Simulation summary

RPBE//rev-vdW-DF2 run on the reaction MoCl4* + H* → MoCl3* + HCl* on Mo(321) (remark: probably too high; only an estimate, as no saddle converged; a reactant or product has no intact minimum) finished: activation energy relative to the separately adsorbed reactants = 2.74 eV
HSE06 on r2SCAN geometries run on amorphous indium gallium zinc oxide with an atomic ratio of In:Ga:Zn = 1:3:2, O atom (bonded to 1 Ga and 2 Zn; to 2 Ga and 2 Zn without the defect; 2.86 Å from the defect) at an O vacancy (charge +2; the missing O was bonded to 3 Ga; nearest metals Ga at 1.7 Å, Ga at 1.9 Å, Zn at 3.1 Å, Zn at 3.3 Å and Ga at 3.4 Å) (remark: such values missed their lab check; a learned potential made the glass; includes a lasting rearrangement of the glass) finished: ¹⁷O QCC (C_Q) = 4.66 MHz
TASK run on O vacancy near the interface of Hf₀.₅Zr₀.₅O₂ on SiO₂ on Si(001), 2.2 Å into the amorphous SiO2 from interface 1, the upper (001) face of Si against SiO2, at a site bonded to 2 Si (remark: one site in one model; shallow levels aren't counted) finished: stable charge state throughout the Si band gap = 0.00 e
r2SCAN on r2SCAN+rVV10 geometries run on a free-standing (101) film of 5 cation layers cut from tetragonal (P42/nmc) HfO2, indexed on a 3.6 × 3.6 × 5.2 Å cell, with 4 × (O replaced by NH) on each face per 45 Å² cell (remark: not checked against measurements; it may have no barrier to the lower form; sensitive to the arrangement of H; only metastable) finished: absolute difference in E_vac between the top and bottom surfaces = 0.01 eV
LAK on r2SCAN geometries run on InGaZnO₄ (space group R3m) doped with 1.4×10²¹ cm⁻³ H on 2.78% of the O sites, crystal with Ga and Zn in separate layers, periodic array of neutral dopants, site beside 1 Ga and 3 Zn, at the undoped r2SCAN lattice, site symmetry m, no spin-orbit coupling (remark: the same calculation in HSE06 missed its lab check) finished: E_F relative to the VB edge = 3.382 eV, absorption-edge blueshift = 1.415 eV, electron Drude effective mass = 0.518 m_0, Drude plasma frequency = 1.91 eV
r2SCAN+rVV10 run on model SiOCH: methylated a-SiO₂, 2.8 Si-CH₃ nm⁻², 1.4 OH nm⁻², reaction O-H* + CoCp(CO)2 → O-Co(CO)2* + CpH (CoCp(CO)2 = dicarbonyl(cyclopentadienyl)cobalt), 1.45 nm² cell (remark: not checked against measurements; one patch of a glass that a learned potential made; the slab may have a lower form) finished: final-state energy with products adsorbed, relative to reactants at infinite separation = 0.80 eV
HSE06 + Boltzmann transport with a constant relaxation time run on Hf₂Si (I4/mcm), r2SCAN structure (remark: the same calculation in r2SCAN missed its lab check on Hall coefficients for a constant mean free path; a component's sign depends on the scattering that is assumed; so anisotropic that a polycrystal's value can lie far from the mean) finished: low-field ordinary Hall constant at 295 K for a field applied along the a direction (positive if hole-like) = 1.86 ×10⁻¹⁰ m³/C, initial slope dρ_H/dB of the ordinary Hall resistivity at 295 K for B ∥ c (negative if electron-like) = 27.2 ×10⁻¹⁰ m³/C, ordinary ⟨R_H⟩ (295 K, B → 0, orientation average) = 10.3 ×10⁻¹⁰ m³/C
DFT (r2SCAN) run on hcp Ru (101̄3)[12̄10] symmetric tilt grain boundary containing P, most stable interstitial site, one solute atom per 0.67 nm² (remark: this method missed its lab check) finished: dopant or impurity segregation energy, bulk Ru substitutional site as zero (negative if trapped) = -0.85 eV
r2SCAN-D4//ωB97X-D3(BJ) run on gaseous HfCp2Cl, name: chlorobis(cyclopentadienyl)hafnium (remark: not checked against measurements) finished: VIE = 6.05 eV, adiabatic ionization potential = 6.00 eV, vertical first electron affinity = 0.20 eV, adiabatic electron affinity = 0.44 eV, vertical photodetachment energy of the anion = 0.53 eV
B2GP-PLYP-D3(BJ)//ωB97X-D3(BJ) run on gas-phase ion-pair formation e⁻ + MnMe(CO) → Mn(CO)⁺ + CH3⁻ + e⁻ (remark: not checked against measurements; spin-contaminated; a structure keeps a stray imaginary mode) finished: thermodynamic energy threshold E_thr at 0 K = 8.58 eV
r2SCAN-D4/SMD//B3LYP-D4 run on Si-Si bond scission (Si cluster model: SiH(SiH₃)₂-SiH₃, etchant: HF + H₃O⁺, solvent: water), 3 further explicit waters, etchant at 1 mol/L, its parts already together, associative path (remark: this method missed its lab check) finished: G_rel of the reactant complex (RC) at 25 °C, with the infinitely separated reactants set to zero = 32.2 kJ/mol, ΔG‡(TS1) relative to separated reactants (Si–F formation + 4 H transfers, 25 °C) = 137.4 kJ/mol, Gibbs free energy of the intermediate (adduct) relative to the separated reactants at 25 °C = 142.9 kJ/mol, ΔG(TS2) vs. separated reactants (Si-Si breaks, H transfer, 25 °C) = 152.4 kJ/mol, ΔG of the product complex vs. separated reactants (25 °C) = -12.2 kJ/mol
LAK on r2SCAN geometries run on In2O3 (Ia-3) with Sc on 3.12% of the In sites (9.5×10²⁰ cm⁻³), periodic array of neutral dopants, site beside 6 O, at the undoped r2SCAN lattice, site symmetry 2, no spin-orbit coupling (remark: not checked against measurements; another form is close in energy, and other methods may prefer it) finished: ratio of doped to pristine conduction band velocity where E_F would lie with one electron per dopant, corrected for the array's zone folding = 0.98, spectral weight of the unfolded conduction band at the level corresponding to one electron per dopant = 98 %, Sc contribution to the conduction band at the energy reached by filling it with one electron per dopant = 0.5 %, projected weight of the undoped conduction band on the atom to be replaced, at the level one electron per dopant would reach = 1.7 %
RPBE//r2SCAN+rVV10 run on rearranged form of bare β-Ga2O3(010), after adsorbing 2.9 HBr per nm², reaction HBr(g) → HBr(surface, split or whole), 1.37 nm² cell (remark: not checked against measurements) finished: mean reaction energy between zero coverage and this coverage = -1.89 eV, average ΔE of reaction over the coverage range from 0.7 per nm² to the present coverage = -1.92 eV
DFT (r2SCAN) run on interstitial H in amorphous In-Ga oxide (In:Ga = 1:5), 180-atom sample no. 1, Fermi level at the conduction band minimum, against ½H2 (remark: a learned potential made the glass; the activation energy is too high, to judge by measurements) finished: E_form,min + E_mig (long-range), charge +1 = 0.75 eV
r2SCAN+rVV10//rev-vdW-DF2 run on elementary step CCHCHO* + * → CCHCO* + H* on Co(0001) (remark: not checked against measurements) finished: ΔE_r (each adsorbed species calculated separately) = 0.09 eV
DFT (r2SCAN) run on amorphous ternary oxide containing indium and zinc in a mole ratio of 1 to 3, Zn atom (neighbours O at 1.94, 1.96 and 1.97 Å; nearest metal Zn at 2.69 Å; 2.0 Å from the defect) at an O vacancy (charge +1; the missing O was bonded to 4 Zn; nearest metals Zn at 1.7 Å, Zn at 2.0 Å, Zn at 2.4 Å, Zn at 2.5 Å and Zn at 3.4 Å) (remark: not checked against measurements; a learned potential made the glass; the isotropic part lacks core polarization; this form is never the stable one in HSE06) finished: ⁶⁷Zn isotropic hf coupling = 162 MHz, ⁶⁷Zn hyperfine tensor eigenvalue closest to zero = 152 MHz, ⁶⁷Zn hyperfine principal value (intermediate in magnitude) = 156 MHz, zinc-67 principal hyperfine parameter A of largest magnitude = 179 MHz
hybrid DFT (HSE06) run on interstitial H near the Si(001)/Si₃N₄ interface, 1.3 Å into the amorphous Si3N4 from interface 2, bonded to 1 N at charge +1, bonded to 1 Si at charge -1 (remark: one site in one model; its depth differs with its charge) finished: total spin magnetic moment (q = -1) = 0.00 μB, shortest bond length of the H atom, to Si, charge state -1 = 1.463 angstrom, atomic charge of H in the intrinsic atomic orbital basis, charge state -1 = -0.18 e
r2SCAN + dilute-defect thermodynamics run on CaSi₂ (R3̄m), Ca monovacancy (remark: not checked against measurements) finished: effective energy of formation of the defect at low temperature, stoichiometric crystal = 0.94 eV
r2SCAN+rVV10 run on free-standing (010) slab of monoclinic (P21/c) ZrO₂ with 6 cation layers, with 1 × (O replaced by 2 F) on each face per 27 Å² cell (remark: not checked against measurements; the k-mesh can miss a band edge) finished: VBM depth below the mean vacuum level of the two faces = 8.34 eV, mean of the top- and bottom-surface EAs = 3.95 eV, computed band gap (counting any surface states) = 4.39 eV
RPBE//r2SCAN+rVV10 run on otherwise H-covered AlN(0001)-2×2 with N adatoms, reaction NH2* + H* → NH3(g) (recombinative desorption) at an adatom and the nearest rest atom (N-H and Al-NH2), 1.00 nm² cell (remark: r2SCAN+rVV10 missed its lab check on barriers) finished: activation energy = 1.96 eV, E_a,rev (from adsorbed products) = 0.18 eV, overall E_a (max. rise from any state to a later state, incl. desorption) = 3.00 eV
PBEsol + Kubo-Greenwood run on TiN (Fm3̄m), randomly distributed Ti vacancies, 2.9 per 100 lattice sites, or 6% of the Ti sites, atoms at rest, averaged over directions (remark: not checked against measurements) finished: electrical resistivity in the T → 0 limit = 23.7 μΩ·cm, residual resistivity per unit defect concentration = 8.2 μΩ cm per % of sites
RPBE//rev-vdW-DF2 run on Zn(C₂H₅)* → Zn* + C₂H₅* on Ni(111) (remark: this method puts whole depositions too far uphill) finished: ΔE_r (each adsorbed species calculated separately) = 0.61 eV
hybrid DFT (HSE06) run on Ge substituting for W in free-standing monolayer 2H-WSe₂ (remark: the spin is unsure; such sites, shapes and spins missed their lab check) finished: total magnetic moment (spin only) in charge state +1 = 1 μB, total magnetic moment (spin only) in charge state 0 = 2 μB
a collision-limit estimate on ωB97M-V//PBE0-D3(BJ) run on gas-phase reaction ZrCl2(OiPr)2 → ZrCl2(OiPr) + OiPr (remark: not checked against measurements) finished: log10 of the upper-bound first-order rate constant (s⁻¹) in the high-pressure limit at 200 °C = -33.6, log10 of the upper-bound first-order rate constant (s⁻¹) in the high-pressure limit at 300 °C = -24.1, log10 of the upper-bound first-order rate constant (s⁻¹) in the high-pressure limit at 400 °C = -17.5